Calculated properties

In experiments on V (Im-3m), the plasma energy is 4.92 eV (from infrared Drude fit, optical). LAK predicts that V [Im-3m] has a density of states within about 0.2 eV of the Fermi level of 1.635 states/eV per atom, a mean Fermi velocity of 4.090 10⁵ m/s, a Drude plasma energy (mean over directions) of 7.883 eV and a resistivity times mean free path, ρλ (mean over directions) of 3.710 10⁻¹⁶ Ω m².

Experimentally, unstrained Ti3Ir (A15, Pm-3n) has a band gap of 0 eV (a metal, no gap). LAK gives A15 Ti₃Ir [#223] (-3% biaxial strain in the (111) plane) a theoretical band gap of 0.00 eV.

PET-OMAD-S+D3(BJ) (machine-learned potential) gives W₂Mo₂S₃Se₅ [#156] (+1.6% biaxial strain in the (0001) plane) a volume of 18.2 Å³ per atom.

MACE-MPA-0 (machine-learned potential) predicts that intermetallic Ni₄Zn [#166] (-1.6% uniaxial strain along [0001]) has a volume of 11.3 Å³ per atom.